DFT results

When Sb substituting for Hg (site 2 of 2) in CuHgSeBr (space group Pmma) (1 in 8) is calculated with PBEsol (remark: doubtful), the total spin magnetic moment of the cell is 0.351 Bohr magnetons and the maximum site-projected spin moment is 0.054 Bohr magnetons.

When Hf2NPtV (space group P4/mmm) is calculated with TM, the mean density of states in a window of roughly ±0.4 eV centred on EF is 0.715 states/eV per atom.

We ran r2SCAN+SOC on In3Ir2RhTiZr2 (space group Amm2) (remark: doubtful: it includes the strain energy of another functional's geometry) and found that its ΔE_mix vs. P-62m Zr3Ir2RhIn3 and P-62m Ti3Ir2RhIn3 is 13.82 meV/atom.

When bismuth replacing selenium in Al2AsCuSe2 (space group I-4m2) (1 in 10) is calculated with evGW0@r2SCAN, the theoretical E_gap (HOMO-LUMO) is 0.627 eV.

When a neutral magnesium-on-gold antisite (9-fold site) in Au4Mg6Sr (space group P-6m2) (33-atom cell) is calculated with r²SCAN, the mean radial displacement of the defect's first coordination shell (positive outward) is 0.125 angstrom and the maximum atomic displacement in the host lattice is 0.135 angstrom.

When a neutral selenium-site vacancy (site 1 of 9) in ordered PtS0.2Se1.8 (space group P3m1) (45-atom cell) is calculated with HSE06+D3(BJ), the mean density of states in a window of roughly ±0.4 eV centred on EF is 0.159 states/eV per atom.

When ordered W0.25Mo0.75C (100) (space group Pmn21) (7.2 Å film) is calculated with r2SCAN+SOC (remark: doubtful: the k-mesh, or the interpolation on it, may be too coarse), the mean density of states in a window of roughly ±0.2 eV centred on EF is 0.364 states/eV per atom.

When a neutral iridium-site vacancy in IrPtSc2 (space group Cmmm) (32-atom cell, from the pure elements) is calculated with r²SCAN, the E_form is 1.69 eV.

We ran HSE06 on carbon replacing nitrogen (site 1 of 2) in Al4N3P (space group Cmc21) (1 in 18) and found that its theoretical largest eigenvalue gap in the neighborhood of the Fermi level is 1.328 eV, its theoretical E_gap (HOMO-LUMO) is 1.025 eV, its total spin magnetic moment of the cell is 1 Bohr magnetons and its maximum site-projected spin moment is 0.374 Bohr magnetons.

When bromine replacing sulfur (next to 1 Hf) in Ba2HfOS3 (space group Immm) (1 in 15) is calculated with r²SCAN, the a-axis lattice constant is 4.134 angstrom, the length of lattice vector b is 5.041 angstrom, the unit-cell edge length c is 16.36 angstrom, the mean distance between the dopant and the closest atom is 2.988 angstrom and the per-atom volume change ΔV/V0 is 0.443 %.

We ran r²SCAN on S2Sc3 (11-20) (space group R-3m) (7.1 Å film) and found that its ⟨dNN⟩ is 2.497 angstrom, its film thickness (nucleus to nucleus) is 5.703 angstrom and its min. internuclear distance is 2.446 angstrom.

We ran AM05 on Al2AsGaIn3P3Sb2 (space group R3) (remark: doubtful: it includes the strain energy of another functional's geometry) and found that its ΔE_mix vs. R3 In4Al2P3Sb2As and R3 Ga4Al2P3Sb2As is 37.53 meV/atom.

When a neutral Te vacancy in Pd4Ag3Te (space group I4/mmm) (32-atom cell) is calculated with r2SCAN+D3(BJ)-ATM, the mean density of states in a window of roughly ±0.4 eV centred on EF is 0.350 states/eV per atom.

We ran HSE06 on ClHOSr (11-20) (space group P63mc) (8.2 Å film) and found that its ionization energy is 7.03 eV.

In the lab, Ga0.8Al0.2As (alloy, F-43m) shows a band gap of 1.76 eV (film, low temperature, -400 mV bias, photocurrent onset). We ran PBEsol on ordered Ga0.8Al0.2As (100) (space group I-4) (18.0 Å film) and found that its theoretical energy gap is 0.76 eV.

Experiment gives Bi2GeTe4 (R-3m) a band gap of 0.23 eV. We ran SCAN+rVV10 on Bi2GeTe4 (space group Cm) and found that its theoretical energy gap is 0.38 eV.